At the harmonic transition-state theory on rev-vdW-DF2 level, bond scission in Ir(CH2CHCH2)(CO)3* to give Ir(CO)3* and CH2CHCH2* on Ir(111) with a pre-existing CO adlayer of density 5.6 nm⁻² (surface cell area 1.61 nm²) (remark: this method missed its lab check on clean surfaces' barriers; a bond is so stretched that an adsorbate may be little more than its pieces; a ligand is bound by another atom than usual; an adsorbed state may be short-lived; the barrier may be far too high, as the path may not begin at the reactant's lowest pose; may be too fast, as any rise to the separated fragments isn't counted) shows a lg(k_fwd/s⁻¹) at 200 °C of 0.7, a lg(k_fwd/s⁻¹) at 300 °C of 2.9 and a lg(k_fwd/s⁻¹) at 400 °C of 4.4.